Calculations on wurtzite AlN with 16.7% Mg and 8.33% Ta on the cation sublattice ((0001) thin film, in-plane biaxial strain +1%, one Al36Mg8Ta4N48 quasirandom supercell, homogeneous ferroelectric switching along the path through the planar h-BN-like configuration) with r2SCAN+rVV10 yield a mean anion–cation relative displacement of 1.114 Å and an average dynamical charge per anion along the switching path of -3.04 e.
Calculations on aluminum cluster (n = 3) on a bare InP(110) substrate (unreacted with the surface) with r2SCAN+rVV10 (remark: this method missed its lab check; may include a change of the surface itself; the flat form isn't level) yield an energy of the heaped or upright form less the flat-lying form of 0.85 eV.
Calculations on an O atom (bonded to 2 Ga and 1 Zn; 2.43 Å from the defect) at an O vacancy holding two H (charge 0; as two H on metals; the missing O was bonded to 3 Ga; nearest metals Ga at 1.6 Å, Ga at 2.2 Å, Ga at 3.1 Å, Zn at 3.2 Å and Ga at 3.3 Å) in gallium zinc oxide (amorphous, 2 Ga per 1 Zn) with DFT (r2SCAN) (remark: not checked against measurements; a learned potential made the glass; with the core hole its sign may differ) yield an initial-state O 1s core-level binding energy shift relative to the O average in the defect-free film of -0.36 eV and an O 1s binding energy shift in the initial-state approximation, relative to the same atom without the defect of -0.28 eV.
With r2SCAN + T-matrix and Boltzmann transport, we obtain for Sb on Ga's site in α-Ga2O3 [R-3c] (neutral, 1e20 defects/cm³) (remark: this method missed its lab check) a κL (⊥ c, 300 K) of 13.9 W m⁻¹ K⁻¹ and a lattice thermal conductivity along the c axis at 300 K of 14.2 W m⁻¹ K⁻¹.
With PBEsol on HSE06 geometries, we obtain for an oxygen divacancy in alpha-quartz SiO2 [P3221, #154] (charge +1, spin 1/2, about C1 symmetry, nucleus: Si with 4 O at 1.61 to 1.62 Å, 3.07 Å from the atom with the most spin) (remark: this charge is never the stable one) a Voronoi spin population of the atom of 0.008 electrons.
With RPBE//rev-vdW-DF2, we obtain for an adsorbed CN layer on Si-terminated h-MoSi2(10-11) (periodic surface cell of 1.07 square nanometres) (remark: not checked against measurements; the surface itself rearranges; at best metastable in rev-vdW-DF2; may be far too high, as forms that rebuild the surface were set aside) an average formation energy per adsorbate at a coverage of 13.1 nm⁻², relative to gas-phase CH4, NH3 and H2 of 3.23 eV and an average formation energy per adsorbate at a coverage of 15.0 nm⁻², relative to gas-phase CH4, NH3 and H2 of 3.66 eV.
With LAK on r2SCAN geometries, we obtain for an O atom (bonded to 3 Ga and 1 Zn; to 2 Ga and 1 Zn without the defect; 3.69 Å from the defect) at an O vacancy (charge +2; the missing O was bonded to 2 Ga and 2 Zn; nearest metals Ga at 2.5 Å, Zn at 2.6 Å, Zn at 3.0 Å, Ga at 3.1 Å and Zn at 3.1 Å) in gallium zinc oxide (amorphous, 1 Ga per 1 Zn) (remark: such values missed their lab check; a learned potential made the glass) a ¹⁷O C_Q of -4.14 MHz.
Calculations on the reaction N-H* + AlMe2Cl → N-AlMeCl* + CH4 (first ligand exchange) on NH2/NH-terminated β-Si3N4(0001) (6.0 NH2 nm⁻², 6.0 NH nm⁻²) (1.50 nm² simulation cell) with HSE06-D3(BJ)//r2SCAN+rVV10 (remark: r2SCAN+rVV10 missed its lab check on barriers) yield an activation energy with respect to the adsorbed reactant of 1.45 eV, a transition-state energy relative to the separated reactants of -0.45 eV and a barrier for the back reaction of the adsorbed products of 1.16 eV.
With a collision-limit estimate on ωB97M-V//PBE0-D3(BJ), we obtain for the gas-phase reaction HfBr3 → HfBr2 + Br (remark: not checked against measurements; spin-contaminated) an upper bound on log10(k∞/s⁻¹) at 200 °C of -29.4, an upper bound on log10(k∞/s⁻¹) at 300 °C of -21.5 and an upper bound on log10(k∞/s⁻¹) at 400 °C of -15.9.
Calculations on the reaction [CH2O]* + HfCp(NMe2)3 → NMe2* + [CH2O]Hf(C5H5)(NMe2)2* (HfCp(NMe2)3 = (cyclopentadienyl)tris(dimethylamido)hafnium) at a full inhibitor layer of trimethoxy(propyl)silane (bound by Si(nPr)(OMe)3 → SiC5H13O2* + CH2O* + ½ H2; 2.0 per nm²) on bare W(110) (1.48 nm² cell, gas at 10 Pa) with transition-state theory on rev-vdW-DF2//r2SCAN+rVV10 (remark: not checked against measurements; from a constrained structure, not a true saddle; with estimated vibrations) yield a log10 of the rate constant from the adsorbed state in s⁻¹ at 250 °C of -20.6.
With TASK on r2SCAN geometries, we obtain for heavily doped InP (F-43m) with 3.12% substitution of P by O ([O] = 6.1×10²⁰ cm⁻³) (periodic dopant array, charge state q = 0, cell fixed to the undoped r2SCAN+rVV10 lattice, no SOC) (remark: not checked against measurements; its carriers are neither clearly free nor bound) a computed minority-spin in-gap impurity band centroid above the valence band edge of 1.73 eV, a computed lowest energy of the in-gap impurity band in the minority-spin channel with respect to the valence band edge of 1.16 eV, a computed height of the minority-spin in-gap dopant band top above the VB edge of 1.85 eV, a minority-spin (↓) in-gap IB filling of 4 %, an O-projected weight of the in-gap impurity band (minority spin) of 6 % and a degree of localisation of the minority-spin in-gap impurity band on the atoms neighbouring O of 39 %.
Calculations on the gas-phase reaction SiHF3 → SiF3 + H with CCSD(T)//PBE0-D3(BJ) yield an enthalpy of bond dissociation at 298 K of 422.7 kJ mol⁻¹.
Calculations on Ni replacing Ba in tetragonal perovskite BaTiO3 with hybrid DFT (HSE06) (remark: the perfect host is probably unstable at 0 K; this method missed its lab check on levels) yield a no-phonon line energy for electron trapping by the defect in charge state +1 of 2.08 eV, a relaxation energy for electron capture in charge state +1 of 1.51 eV, a mean phonon energy ħω for electron capture at q = +1 of 73 meV, a lower limit on the Huang–Rhys factor for electron capture by a center of charge +1 of 20.7 and a classical barrier for electron capture by multiphonon emission at a center of charge +1 of 0.05 eV.
Calculations on MoF6 adsorbed on native oxide of molybdenum, modeled as amorphous MoO3 with 4.1 OH per nm² (1.46 nm² periodic slab, gas held at 10 Pa) with transition-state theory on HSE06-D3(BJ)//r2SCAN+rVV10 (remark: not checked against measurements; one patch of a glass that a learned potential made) yield a log10 θ_mol,eq (fractional, non-reactive) at 250 °C of -13.9.
Calculations on F on O's site next to a vacancy of Si in Si2N2O [Cmc21] (charge -3, atom: Si with 1 F at 1.58 Å and 3 N at 1.72 to 1.73 Å, 1.6 Å from the defect) with PBEsol ΔSCF on r2SCAN geometries (remark: such values missed their lab check; the frozen core may make Si's shifts 10 to 20% too large) yield a Si 2p core-level shift relative to the perfect crystal of -1.21 eV.
Calculations on Zn adatom on free-standing graphene with a divacancy (at the minimum-energy position) with r2SCAN+rVV10 yield an absolute out-of-plane displacement from the sheet mid-plane of 0.01 Å, an atoms-in-molecules (AIM) charge on Zn of 0.97 e, a Hirshfeld-partitioned spin magnetization on Zn of 0.00 μ_B, a total magnetic moment of 0 μ_B and a minimum Zn–C separation of 1.92 Å.
Calculations on fluorinated α-Al2O3(0001), with 5.1 terminal F and 5.1 bridging F per nm² with PBEsol ΔSCF on r2SCAN+rVV10 geometries (remark: its lab check passed, but had no case like this) yield an O 1s core ionization energy at an interior site around 6 Å deep (from the vacuum level, calibrated to one experimental peak) of 539.44 eV.
With RPBE, we obtain for V_Ta-V_Si divacancy in hexagonal TaSi2 [P6222, #180] (remark: the same calculation in r2SCAN missed its lab check on diffusion in compounds) an effective defect formation energy in the stoichiometric compound at 300 °C of 3.53 eV.
Calculations on the transition state of the gas-phase reaction Ru(C2H5)Cp(CO)2 + SiH(NH2)3 → RuHCp(CO)2 + Si(NH2)3(CH2CH3) (singlet path; second reactant: a molecular model of a hydride on nitride; surface modeled: silicon nitride) with ωB97X-D3(BJ) yield an interatomic distance R(Si-C) of the incipient bond of 2.36 Å and a Mayer's bond order for the nascent silicon-carbon bond of 0.36.
With r2SCAN+rVV10, we obtain for anatase TiO2 (100) (bulk I41/amd, free-standing slab, 9 cation layers) (bare surfaces) (remark: not checked against measurements) a surface stress f along the 3.77 Å cell axis (f > 0 for tension) of 2.68 N/m, a tension-positive surface stress at right angles to the cell's 3.77 Å side of 1.33 N/m and a shear surface stress abs(f12) (axis 1 along the 3.77 Å lattice vector) of 0.00 N/m.
With LAK on r2SCAN geometries, we obtain for an O atom (neighbours Ga at 1.84 Å (which has 4 O), Zn at 1.92 Å (4 O), Zn at 1.94 Å (4 O); H at 2.15 Å; 2.15 Å from the defect) at interstitial H (charge 0; as H on metal; nearest metals Zn at 1.7 Å, Ga at 2.0 Å, Zn at 2.3 Å, Ga at 2.5 Å and Ga at 3.4 Å) in amorphous In-Ga-Zn oxide (In:Ga:Zn = 1:1:2) (remark: a learned potential made the glass; the structure isn't a minimum in HSE06; this form is never the stable one in HSE06) an A_iso(¹⁷O) of -66.0 MHz, an oxygen-17 principal hyperfine parameter A of smallest magnitude of -30.0 MHz, a principal value of A(¹⁷O) with the second-largest magnitude of -31.0 MHz and a ¹⁷O HFC tensor principal value of greatest magnitude of -139 MHz.
With HSE06 on r2SCAN+rVV10 geometries, we obtain for B in place of Al at the 180° domain wall on (21-30) in wurtzite AlN (an IDB* with a kink every 2½ cells, whose step moves those kinks, at -2% biaxial strain across the polar axis, charge 0, one defect per 81 Å² of wall) (remark: not checked against measurements) a domain-wall step barrier through the defect, easier direction of 0.877 eV, a domain-wall step barrier through the defect, harder direction of 0.882 eV, a maximum cumulative energy rise as the domain wall passes the defect, easier direction of 1.545 eV, an overall barrier to wall passage through the defect, higher-barrier direction of 1.545 eV and a pristine-wall migration barrier for the same area of wall of 1.235 eV.
With r2SCAN+rVV10//rev-vdW-DF2, we obtain for the reaction Cu(iPr-amd)* → Cu* + iPr-amd* on Al-terminated θ-CuAl2(001) precovered with 21.9 Cu per nm² (1.83 nm² cell, iPr-amd: N,N'-diisopropylacetamidinate) (remark: the same calculation in rev-vdW-DF2 missed its lab check on clean surfaces' barriers; the surface itself rearranges; the layer rearranges into a lower form than its reference; the saddle has no imaginary mode on a rigid slab; counts from the reactant's rearranged layer; the layer is metastable) a forward activation barrier from the adsorbed reactant of 0.19 eV.
Calculations on wurtzite AlN with 16.7% Ca and 16.7% Ti on the cation sublattice ((0001)-oriented film at 0% biaxial strain, single Al32Ca8Ti8N48 special quasirandom structure) with DFT (LDA) (remark: the same calculation in r2SCAN+rVV10 missed its lab check) yield an ε∞ perpendicular to c of 5.62 and a high-frequency relative permittivity ε∞ along c of 5.86.